Calculated properties

Calculations on Cu2HgSnSeTe3 (Cm) with MACE-MPA-0 (machine-learned potential) yield a lowest optical-branch frequency at the BZ center (negative for an imaginary mode) of 35.29 cm⁻¹.
With GGA-PBEsol, we obtain for CoNiZnSi (F-43m) a lowest optical-branch frequency at the BZ center (negative for an imaginary mode) of 192.0 cm⁻¹.
With GGA-PBEsol, we obtain for BeZnPb2As4 (I-42m) (remark: metallic, and in good metals electrons carry most of the heat; the lattice part leaves out scattering by electrons, so may be too high) a lowest optical-branch frequency at the BZ center (negative for an imaginary mode) of 52.67 cm⁻¹, an average lattice thermal conductivity at room temperature of 11.02 W m⁻¹ K⁻¹, a 300 K lattice thermal conductivity (LTC) transverse to the c axis of 11.89 W m⁻¹ K⁻¹, a κL along the c axis at room temperature of 9.272 W m⁻¹ K⁻¹ and an isotopically pure lattice thermal conductivity κ_pure at room temperature, averaged over x, y and z of 11.13 W m⁻¹ K⁻¹.
Calculations on CaZnGa2 (R-3m) with GGA-PBEsol yield a lowest optical-branch frequency at the BZ center (negative for an imaginary mode) of 66.87 cm⁻¹, a phonon resistivity ρph perpendicular to c at room temperature of 16.22 micro-ohm cm, a phonon-limited resistivity along the c axis at room temperature of 28.25 micro-ohm cm, an electron-phonon interaction constant lambda of 0.509 and a conduction-electron mean free path at room temperature of 7.966 nm.
With GGA-PBEsol, we obtain for Ba2Rh2Zn (R-3m) a lowest optical-branch frequency at the BZ center (negative for an imaginary mode) of 27.26 cm⁻¹.
With MACE-MPA-0 (machine-learned potential), we obtain for CdHgZn2Se4 (P-42m) (+1.5% shear deformation between [110] and [001]) a lowest optical-branch frequency at the BZ center (negative for an imaginary mode) of 29.49 cm⁻¹.
With HSE06 hybrid DFT, we obtain for LaPdSi (P-6m2) a lowest optical-branch frequency at the BZ center (negative for an imaginary mode) of 99.66 cm⁻¹.
Calculations on Ti2ZnGa5 (Cmmm) with GGA-PBEsol yield a lowest optical-branch frequency at the BZ center (negative for an imaginary mode) of 72.29 cm⁻¹.
With HSE06+D3(BJ), we obtain for BaBi2O4 (C2/m) (under biaxial strain of +1.2% in the (100) plane) a lowest optical-branch frequency at the BZ center (negative for an imaginary mode) of 42.25 cm⁻¹.
With HSE06 hybrid DFT, we obtain for TaZrMo4 (F-43m) a lowest optical-branch frequency at the BZ center (negative for an imaginary mode) of 135.2 cm⁻¹.
With PET-OMAD-S (machine-learned potential), we obtain for ZnCd4S2Se3 (R3m) (under biaxial strain of -2% in the (0001) plane) a lowest optical-branch frequency at the BZ center (negative for an imaginary mode) of 24.41 cm⁻¹.
With PET-OMat-S (machine-learned potential), we obtain for Ca4TeSI2 (P2/m) a lowest optical-branch frequency at the BZ center (negative for an imaginary mode) of 54.99 cm⁻¹.
With r2SCAN meta-GGA, we obtain for InNbO4 (I-4m2) a lowest optical-branch frequency at the BZ center (negative for an imaginary mode) of 46.21 cm⁻¹, an average lattice thermal conductivity at room temperature of 4.125 W m⁻¹ K⁻¹, a 300 K lattice thermal conductivity (LTC) transverse to the c axis of 5.558 W m⁻¹ K⁻¹, a κL along the c axis at room temperature of 1.259 W m⁻¹ K⁻¹ and an isotopically pure lattice thermal conductivity κ_pure at room temperature, averaged over x, y and z of 4.126 W m⁻¹ K⁻¹.
With optPBE-vdW, we obtain for In3Ga2As4Sb (R3m) (at 4.5 gigapascals) a lowest optical-branch frequency at the BZ center (negative for an imaginary mode) of 18.49 cm⁻¹.
With GGA-PBEsol, we obtain for RbSnInF6 (P1) a lowest optical-branch frequency at the BZ center (negative for an imaginary mode) of 51.72 cm⁻¹, an orientationally averaged electronic relative permittivity εr,∞ of 2.555 and a n∞ (orientational average) of 1.599.
Calculations on Al2BPAs2 (P3m1) (at 6 gigapascals) with GGA-PBEsol yield a lowest optical-branch frequency at the BZ center (negative for an imaginary mode) of 49.80 cm⁻¹, an average lattice thermal conductivity at room temperature of 16.81 W m⁻¹ K⁻¹, a 300 K lattice thermal conductivity (LTC) transverse to the c axis of 18.82 W m⁻¹ K⁻¹, a κL along the c axis at room temperature of 12.77 W m⁻¹ K⁻¹ and an isotopically pure lattice thermal conductivity κ_pure at room temperature, averaged over x, y and z of 16.85 W m⁻¹ K⁻¹.